Calculated properties

Formula	Space group	Theory	E_form [eV per atom]
ZnGeO3 (zinc metagermanate)	C2/c, #15	r2SCAN	-1.7